{"compound": "La2Pd2PBiO2", "space_group": "P4mm, No. 99", "system": "at a pressure of 5 GPa", "method": "DFT-r2SCAN", "unit-cell parameter a [Å]": 4.202, "unit-cell parameter c [Å]": 8.459, "theoretical density [g/cm3]": 8.479, "average nearest-neighbor distance [Å]": 2.413, "shortest La–neighbor distance in the first coordination shell [Å]": 2.363, "maximum distance from La to its first-shell neighbors [Å]": 2.411}
{"compound": "Ti2CO", "space_group": "P-3m1, No. 164", "method": "SCAN+rVV10", "calculated Eg [eV]": 0.00}